Simulation summary

compound & symmetry & case & functional & remark & result \\
\hline
Y2HfP3 & I4/mmm, #139 & - & HSE & - & density of states within about 0.4 eV of the Fermi level 0.230 states/eV per atom \\
BaSc2Pt2 & I4/mmm, #139 & magnesium dopant on a scandium site, substitution level 1/10 & r²SCAN & - & density of states within about 0.4 eV of the Fermi level 0.731 states/eV per atom \\
RuIr3 & I4/mmm & Co substituting for Ru, 1 in 8 & r²SCAN & - & density of states within about 0.4 eV of the Fermi level 0.847 states/eV per atom; spin polarisation near the Fermi level -2.57 %; largest spin moment on one atom 1.977 μB \\
SnPb3O8 & Pm, #6 & - & PBEsol+D3 & - & density of states within about 0.4 eV of the Fermi level 0.479 states/eV per atom \\
full-Heusler FeCo2Ge & - & copper dopant on an iron site, substitution level 1/8 & LDA & - & density of states within about 0.4 eV of the Fermi level 1.134 states/eV per atom; spin polarisation near the Fermi level -60.40 %; net spin moment of the cell 37.17 μB; largest spin moment on one atom 2.718 μB \\
CaMg5Zn2 & Immm, #71 & - & HSE & - & density of states within about 0.4 eV of the Fermi level 0.349 states/eV per atom \\
MoCuAl2 & P4/mmm, #123 & indium dopant on an aluminum site, 12.5% In substitution & GGA-PBEsol & - & density of states within about 0.4 eV of the Fermi level 0.562 states/eV per atom; net spin moment of the cell 0.000 μB; largest spin moment on one atom 0.000 μB \\
BaMgAu2Ga & I-4m2, #119 & neutral magnesium-on-gold antisite defect, supercell of 25 atoms & r2SCAN+D3(BJ) & - & density of states within about 0.4 eV of the Fermi level 0.523 states/eV per atom \\
Pt3Sn2 & Pnma, #62 & - & r²SCAN & - & density of states within about 0.4 eV of the Fermi level 0.348 states/eV per atom \\
Ba2Pd4CuSn3 & P-4m2, #115 & strontium dopant on a barium site, substitution level 1/8 & HSE & - & density of states within about 0.4 eV of the Fermi level 0.468 states/eV per atom \\
AlSi2O6 & C222, #21 & gallium dopant on an aluminum site, substitution level 1/4 & GGA-PBEsol & - & density of states within about 0.4 eV of the Fermi level 0.635 states/eV per atom \\
Sr2MgAg3Bi4 & P-4m2, #115 & neutral vacancy on the silver sublattice (4-fold site), supercell of 30 atoms & r²SCAN & - & density of states within about 0.4 eV of the Fermi level 0.164 states/eV per atom \\
TiHfTaSe6 & P1 & - & rev-vdW-DF2 & - & density of states within about 0.4 eV of the Fermi level 0.407 states/eV per atom \\
Hf3Ti2C2N3 & R-3m & - & GAM & - & density of states within about 0.4 eV of the Fermi level 0.307 states/eV per atom \\
L12 Pt3Sn & Pm-3m & Pd substituting for Sn, 1 in 8 & GGA-PBEsol & - & density of states within about 0.4 eV of the Fermi level 0.615 states/eV per atom \\
LaYAuZn & P4mm, #99 & neutral gold interstitial, supercell of 32 atoms & r²SCAN & - & density of states within about 0.4 eV of the Fermi level 0.746 states/eV per atom \\
Ti2S3 & R-3, #148 & cobalt dopant on a titanium site (site 2 of 3), substitution level 1/12 & BLYP & - & density of states within about 0.4 eV of the Fermi level 0.640 states/eV per atom; spin polarisation near the Fermi level -3.41 %; largest spin moment on one atom 1.595 μB \\
Ta5Se8 & C2/m, #12 & tellurium dopant on a selenium site (site 1 of 3), substitution level 1/16 & HSE & - & density of states within about 0.4 eV of the Fermi level 0.357 states/eV per atom \\
SrPtCu4 & P-6m2, #187 & calcium dopant on a strontium site, substitution level 1/6 & r²SCAN & - & density of states within about 0.4 eV of the Fermi level 0.274 states/eV per atom \\
BaRu2AsP & I4mm & - & r2SCAN+rVV10 & - & density of states within about 0.4 eV of the Fermi level 0.347 states/eV per atom \\
HfNiCuIn & P-3m1, #164 & neutral nickel-on-copper antisite defect, supercell of 32 atoms & r²SCAN & - & density of states within about 0.4 eV of the Fermi level 0.490 states/eV per atom \\
hcp Co & - & substitutional sodium, substitution level 1/36 & GGA-PBEsol & - & density of states within about 0.4 eV of the Fermi level 1.013 states/eV per atom; spin polarisation near the Fermi level -47.74 %; net spin moment of the cell 55.45 μB; largest spin moment on one atom 1.659 μB \\
ZrAgCu & P-6m2, #187 & scandium dopant on a zirconium site, substitution level 1/12 & GGA-PBEsol & - & density of states within about 0.4 eV of the Fermi level 0.659 states/eV per atom \\
TaNbW6 & P4/mmm & neutral Ta-on-Nb antisite, 32-atom cell & r2SCAN+rVV10 & - & density of states within about 0.4 eV of the Fermi level 0.382 states/eV per atom \\
LaRuFeSi2 & I-4m2, #119 & - & WC & - & density of states within about 0.4 eV of the Fermi level 0.668 states/eV per atom \\
Ti7GaN2 & Fm-3m, #225 & - & GGA-PBEsol & doubtful: the average over energy may be far from the value at the Fermi level itself, and can even change the other way & density of states within about 0.4 eV of the Fermi level 0.869 states/eV per atom \\
Nb5Si2P & Fmmm & neutral Nb vacancy (4-fold site), 32-atom cell & GGA-PBEsol & - & density of states within about 0.4 eV of the Fermi level 0.461 states/eV per atom \\
La4BiAs2 & P21/m & - & GGA-PBEsol & - & density of states within about 0.4 eV of the Fermi level 0.763 states/eV per atom \\
CoCuIn & Cmcm, #63 & gold dopant on a cobalt site, substitution level 1/8 & GGA-PBEsol & - & density of states within about 0.4 eV of the Fermi level 0.716 states/eV per atom; spin polarisation near the Fermi level -5.56 %; net spin moment of the cell 1.171 μB; largest spin moment on one atom 1.391 μB \\
Sr2FeNiO6 & Fm-3m & neutral Fe vacancy, 40-atom cell & HSE & - & density of states within about 0.4 eV of the Fermi level 0.199 states/eV per atom; spin polarisation near the Fermi level -31.10 %; largest spin moment on one atom 3.210 μB \\
Zr3Ti3Sn2Si & P-62m, #189 & - & HSE & - & density of states within about 0.4 eV of the Fermi level 0.321 states/eV per atom; shear modulus (Hill average) 72.52 GPa; Young's modulus (Hill average) 181.8 GPa; elastic constant C11 223.2 GPa; elastic constant C12 71.25 GPa; elastic constant C13 93.92 GPa \\
Be4B & P4/nmm, #129 & - & MS-B86bl & - & density of states within about 0.4 eV of the Fermi level 0.083 states/eV per atom \\